Simulation summary

crystal & space group & method & result \\
\hline
AgSe5 & Cc & r2SCAN+rVV10 & ρλ product along the least favorable axis 170 ×10⁻¹⁶ Ω m² \\
Ca$_{2}$NiPd$_{3}$Sn$_{4}$ & P-4m2 & r2SCAN meta-GGA & ρλ product along the least favorable axis 37.0 ×10⁻¹⁶ Ω m² \\
YZr3Zn8 & P3m1 & r2SCAN meta-GGA & ρλ product along the least favorable axis 21.8 ×10⁻¹⁶ Ω m²; transport spin polarization -36 % \\
Ti$_{3}$Cu$_{4}$Si$_{6}$ & I4/mmm & r2SCAN meta-GGA & ρλ product along the least favorable axis 45.4 ×10⁻¹⁶ Ω m² \\
CaPd$_{2}$In$_{4}$ & Pnma & r2SCAN meta-GGA & ρλ product along the least favorable axis 33.8 ×10⁻¹⁶ Ω m² \\
Hf2Ni2Rh4C & I4/mmm & r2SCAN meta-GGA & ρλ product along the least favorable axis 366 ×10⁻¹⁶ Ω m² \\
Mg$_{2}$NbPt$_{3}$Bi$_{3}$ & Cc & r2SCAN meta-GGA & ρλ product along the least favorable axis 745 ×10⁻¹⁶ Ω m² \\
Hf$_{2}$Cd & I4/mmm & r2SCAN meta-GGA & ρλ product along the least favorable axis 22.5 ×10⁻¹⁶ Ω m² \\
V3Mn4Co & P4/mmm & r2SCAN meta-GGA & ρλ product along the least favorable axis 19.3 ×10⁻¹⁶ Ω m²; transport spin polarization -8 % \\
Nb$_{6}$VW$_{5}$ & Immm & r2SCAN meta-GGA & ρλ product along the least favorable axis 11.6 ×10⁻¹⁶ Ω m² \\
SrLa$_{2}$InO & P4/mmm & r2SCAN+rVV10 & ρλ product along the least favorable axis 35.4 ×10⁻¹⁶ Ω m² \\
In$_{5}$Al & Cm & r2SCAN meta-GGA & ρλ product along the least favorable axis 11.6 ×10⁻¹⁶ Ω m² \\
MgAg$_{7}$Zn$_{2}$Sb$_{2}$ & Cmmm & r2SCAN meta-GGA & ρλ product along the least favorable axis 18.7 ×10⁻¹⁶ Ω m² \\
TbNiAl$_{2}$ & Cmcm & r2SCAN meta-GGA & ρλ product along the least favorable axis 25.6 ×10⁻¹⁶ Ω m² \\
VPd$_{6}$Sb & P4/mmm & r2SCAN meta-GGA & ρλ product along the least favorable axis 18.5 ×10⁻¹⁶ Ω m² \\
Ag$_{8}$Zn$_{4}$Ga & C2/m & r2SCAN meta-GGA & ρλ product along the least favorable axis 11.2 ×10⁻¹⁶ Ω m² \\
NaCaRh$_{4}$Ge$_{4}$ & P4/mmm & r2SCAN meta-GGA & ρλ product along the least favorable axis 20.0 ×10⁻¹⁶ Ω m² \\
Fe$_{2}$Ni$_{9}$Rh & P4/mmm & r2SCAN meta-GGA & ρλ product along the least favorable axis 10.1 ×10⁻¹⁶ Ω m²; transport spin polarization 65 % \\
Ca3LaIr8 & P3m1 & r2SCAN meta-GGA & ρλ product along the least favorable axis 16.1 ×10⁻¹⁶ Ω m² \\
Zn$_{5}$In & C2/m & r2SCAN meta-GGA & ρλ product along the least favorable axis 12.5 ×10⁻¹⁶ Ω m² \\
Y$_{3}$NiSn$_{7}$ & Amm2 & r2SCAN meta-GGA & ρλ product along the least favorable axis 37.3 ×10⁻¹⁶ Ω m² \\
PaRuAsH & P4/nmm & r2SCAN meta-GGA & ρλ product along the least favorable axis 20.1 ×10⁻¹⁶ Ω m² \\
La$_{2}$MnIr$_{4}$Si$_{3}$ & P-4m2 & r2SCAN meta-GGA & ρλ product along the least favorable axis 36.2 ×10⁻¹⁶ Ω m² \\
Ni$_{12}$GaGe$_{3}$ & P4/mmm & r2SCAN meta-GGA & ρλ product along the least favorable axis 37.8 ×10⁻¹⁶ Ω m²; transport spin polarization 29 % \\
Hf$_{2}$TiPd$_{4}$As$_{4}$ & Pm & r2SCAN meta-GGA & ρλ product along the least favorable axis 219 ×10⁻¹⁶ Ω m² \\
YNiRuB$_{2}$ & I-4m2 & r2SCAN meta-GGA & ρλ product along the least favorable axis 22.0 ×10⁻¹⁶ Ω m² \\
Ca$_{3}$Ag$_{6}$Sn$_{5}$ & Immm & r2SCAN meta-GGA & ρλ product along the least favorable axis 26.7 ×10⁻¹⁶ Ω m² \\
PtCu$_{2}$Sn$_{8}$ & C2/m & r2SCAN meta-GGA & ρλ product along the least favorable axis 25.4 ×10⁻¹⁶ Ω m² \\
Sr2Ag5Zn5 & Pmmm & r2SCAN meta-GGA & ρλ product along the least favorable axis 16.3 ×10⁻¹⁶ Ω m² \\
MgIr3 & Imm2 & r2SCAN meta-GGA & ρλ product along the least favorable axis 20.3 ×10⁻¹⁶ Ω m² \\
AgMn$_{4}$O$_{8}$ & C2/m & r2SCAN+U & ρλ product along the least favorable axis 110 ×10⁻¹⁶ Ω m²; transport spin polarization 100 % \\
Mg$_{4}$Ni$_{2}$Ga$_{3}$ & C2/m & r2SCAN meta-GGA & ρλ product along the least favorable axis 21.3 ×10⁻¹⁶ Ω m² \\